DFT results

We ran PBEsol on HSE06 geometries on O on N's site in wurtzite AlN (P63mc) (charge 0, spin 1/2, about Cs symmetry, nucleus: Al with 4 N at 1.87 to 1.91 Å, 3.11 Å from the atom with the most spin, mean of 2 alike) (remark: this charge is never the stable one) and found that its quadrupole coupling eQVzz/h of ²⁷Al is 1.83 MHz and its net spin on the atom (in its Voronoi cell) is 0.011 electrons.
When an In-for-Al substitution (In_Al) in alpha-Al2O3 (R-3c) (charge -1, spin 1/2, about C3 symmetry, nucleus: Al with 6 O at 1.82 to 1.99 Å, 3.74 Å from the atom with the most spin, mean of 3 alike) is calculated with DD-PBE0 on HSE06 geometries (remark: this charge is never the stable one), the quadrupole coupling eQVzz/h of ²⁷Al is -3.65 MHz and the net spin on the atom (in its Voronoi cell) is 0.001 electrons.